First-principles data

Task: estimate the DFT (PBEsol) result for RbN2 (I4/mmm) (on the lattice of CsN2).
Answer: mean density of states in a window of roughly ±0.2 eV centred on E_F 0.806 states/eV per atom and average Fermi velocity 2.781 10⁵ m/s

Q: What does SCAN give for TaMoN (P4/nmm) (+1.6% uniaxial strain along [100])?
A: The mean density of states in a window of roughly ±0.2 eV centred on E_F is 0.264 states/eV per atom.

Q: What does DFT-LDA give for Ta2VC3 (No. 71) (+1.5% biaxial strain in the (100) plane)?
A: The mean density of states in a window of roughly ±0.2 eV centred on E_F is 0.428 states/eV per atom and the average of the two in-plane principal stresses (tension taken as positive) is 10.03 GPa.

Task: estimate the DFT (r2SCAN) result for HfW2N3 (P-3m1).
Answer: mean density of states in a window of roughly ±0.2 eV centred on E_F 0.366 states/eV per atom

Task: estimate the rev-vdW-DF2 result for SnPt2Te6 (P-3m1).
Answer: mean density of states in a window of roughly ±0.2 eV centred on E_F 0.474 states/eV per atom

Q: What does PBE+D3(BJ) give for GeBi2I2 (R-3m) (-1.2% biaxial strain in the (0001) plane) (remark: doubtful)?
A: The mean density of states in a window of roughly ±0.2 eV centred on E_F is 0.032 states/eV per atom.

Q: What does WC give for TiNiSi2 (P4/mmm) (+2% uniaxial strain along [001])?
A: The mean density of states in a window of roughly ±0.2 eV centred on E_F is 0.490 states/eV per atom.

Task: estimate the PBE+rVV10L result for SnPtTe4 (No. 156).
Answer: mean density of states in a window of roughly ±0.2 eV centred on E_F 0.442 states/eV per atom

Q: What does DFT (PBE) give for Ti3Nb (No. 44) (-2% biaxial strain in the (100) plane)?
A: The mean density of states in a window of roughly ±0.2 eV centred on E_F is 1.248 states/eV per atom, the average Fermi velocity is 2.765 10⁵ m/s, the E_strain is 12.26 meV per atom and the average of the two in-plane principal stresses (tension taken as positive) is -5.300 GPa.

Task: estimate the SCAN result for RhCu (No. 187) (+2% biaxial strain in the (0001) plane, other dimensions held).
Answer: mean density of states in a window of roughly ±0.2 eV centred on E_F 1.043 states/eV per atom, average Fermi velocity 3.556 10⁵ m/s, spin polarisation of the electronic states near the Fermi level -43.62 %, maximum spin magnetic moment on a single atom 0.498 μB, E_strain 13.48 meV per atom and average of the two in-plane principal stresses (tension taken as positive) 9.038 GPa

Q: What does LAK give for Sr2Hg4CdIn (No. 166)?
A: The mean density of states in a window of roughly ±0.2 eV centred on E_F is 0.400 states/eV per atom.

Task: estimate the DFT-LDA result for La2Ag4SnGa (R-3m).
Answer: mean density of states in a window of roughly ±0.2 eV centred on E_F 0.276 states/eV per atom

Task: estimate the DFT (PBE) result for tungsten mononitride (No. 186).
Answer: mean density of states in a window of roughly ±0.2 eV centred on E_F 0.701 states/eV per atom and average Fermi velocity 3.828 10⁵ m/s

Q: What does DFT (PBEsol) give for L12 Pt3Al?
A: The mean density of states in a window of roughly ±0.2 eV centred on E_F is 0.655 states/eV per atom and the average Fermi velocity is 3.876 10⁵ m/s.

Q: What does DFT-LDA give for TaVN2 (No. 187) (on the lattice of TaNbN2) (remark: doubtful)?
A: The mean density of states in a window of roughly ±0.2 eV centred on E_F is 0.093 states/eV per atom.

Task: estimate the DFT (PBEsol) result for Ag3Cu2NiSn2 (Pmm2) (-0.75% biaxial strain in the (001) plane).
Answer: mean density of states in a window of roughly ±0.2 eV centred on E_F 0.338 states/eV per atom, E_strain 0.840 meV per atom and average of the two in-plane principal stresses (tension taken as positive) -1.087 GPa

Task: estimate the AM05 result for Ba2ZrRuO6 (No. 123) (remark: not the ground state).
Answer: mean density of states in a window of roughly ±0.2 eV centred on E_F 0.480 states/eV per atom, spin polarisation of the electronic states near the Fermi level 3.03 % and maximum spin magnetic moment on a single atom 0.193 μB

Task: estimate the DFT-LDA result for HfZrNbN3 (Imm2) (+2.25% biaxial strain in the (100) plane).
Answer: mean density of states in a window of roughly ±0.2 eV centred on E_F 0.369 states/eV per atom

Q: What does DFT (PBE) give for B2 AlPt?
A: The mean density of states in a window of roughly ±0.2 eV centred on E_F is 0.340 states/eV per atom.

Task: estimate the DFT (PBE) result for Fe3AlB (No. 221).
Answer: mean density of states in a window of roughly ±0.2 eV centred on E_F 0.724 states/eV per atom, spin polarisation of the electronic states near the Fermi level -64.27 % and maximum spin magnetic moment on a single atom 1.564 μB

Q: What does DFT (PBE) give for ordered InP0.5Sb0.5 (No. 160) (at 1 GPa)?
A: The mean density of states in a window of roughly ±0.2 eV centred on E_F is 0.056 states/eV per atom.

Q: What does optB88-vdW give for AlCu (R-3m) (-1% biaxial strain in the (0001) plane)?
A: The mean density of states in a window of roughly ±0.2 eV centred on E_F is 0.328 states/eV per atom, the average Fermi velocity is 9.473 10⁵ m/s, the E_strain is 1.363 meV per atom and the average of the two in-plane principal stresses (tension taken as positive) is -1.776 GPa.

Q: What does DFT (PBEsol) give for IrAgCd4Al2 (No. 160)?
A: The mean density of states in a window of roughly ±0.2 eV centred on E_F is 0.371 states/eV per atom.

Q: What does DFT (PBEsol) give for Ni3Fe (No. 166) (+2% biaxial strain in the (0001) plane)?
A: The mean density of states in a window of roughly ±0.2 eV centred on E_F is 1.245 states/eV per atom, the average Fermi velocity is 2.597 10⁵ m/s, the spin polarisation of the electronic states near the Fermi level is -70.34 %, the maximum spin magnetic moment on a single atom is 2.507 μB, the E_strain is 11.30 meV per atom and the average of the two in-plane principal stresses (tension taken as positive) is 8.390 GPa.
As measured, unstrained Ni3Fe (phase not stated) has an ordered moment of 2.97 μB (for Fe, ordered alloy, order about 0.9 assumed, neutron diffraction).

Q: What does DFT (r2SCAN) give for TaNbCN (No. 156)?
A: The mean density of states in a window of roughly ±0.2 eV centred on E_F is 0.582 states/eV per atom and the average Fermi velocity is 3.884 10⁵ m/s.

Q: What does rev-vdW-DF2 give for GeBiGaTe4 (No. 160) (-2% biaxial strain in the (0001) plane)?
A: The mean density of states in a window of roughly ±0.2 eV centred on E_F is 0.329 states/eV per atom, the E_strain is 4.881 meV per atom and the average of the two in-plane principal stresses (tension taken as positive) is -1.298 GPa.

Q: What does optB88-vdW give for NbW (No. 221) (at 12 GPa) (remark: doubtful: the k-mesh, or the interpolation on it, may be too coarse)?
A: The mean density of states in a window of roughly ±0.2 eV centred on E_F is 0.535 states/eV per atom and the enthalpy relative to the Cmmm phase is 11.51 meV per atom.

Task: estimate the DFT (PBE) result for Pb2FeNbO6 (P4/mmm) (remark: not the ground state).
Answer: mean density of states in a window of roughly ±0.2 eV centred on E_F 0.268 states/eV per atom, spin polarisation of the electronic states near the Fermi level -48.61 % and maximum spin magnetic moment on a single atom 3.479 μB
As measured, PbFe0.5Nb0.5O3 (alloy, rhombohedral perovskite, R3) has an ordered moment of 0.8 μB (polycrystal, for Fe, 77 K, neutron diffraction).

Task: estimate the DFT-LDA result for LiZn (No. 166).
Answer: mean density of states in a window of roughly ±0.2 eV centred on E_F 0.308 states/eV per atom, average Fermi velocity 10.12 10⁵ m/s and energy relative to the Fd-3m phase 117.2 meV per atom

Q: What does AM05 give for TiWO4 (No. 65)?
A: The mean density of states in a window of roughly ±0.2 eV centred on E_F is 0.619 states/eV per atom.

Task: estimate the DFT (PBEsol) result for rock-salt TiN (Fm-3m) (+1.6% uniaxial strain along [001]).
Answer: mean density of states in a window of roughly ±0.2 eV centred on E_F 0.410 states/eV per atom, average Fermi velocity 7.204 10⁵ m/s, E_strain 4.381 meV per atom and σ_uniaxial (tensile > 0) 9.149 GPa

Task: estimate the DFT-LDA result for NbMoCSi (No. 160) (-3.6% biaxial strain in the (11-20) plane, other dimensions held).
Answer: mean density of states in a window of roughly ±0.2 eV centred on E_F 0.763 states/eV per atom and average Fermi velocity 3.725 10⁵ m/s